* NbGe2 [P3212], Zn substituting for Ge, 1 in 18: r2SCAN substitutional energy 0.16 eV
* monoclinic ordered GaP₀.₇₅As₀.₂₅ [No. 6], Ga-site Al (site 1 of 4), 1 in 16: r2SCAN substitutional energy -0.15 eV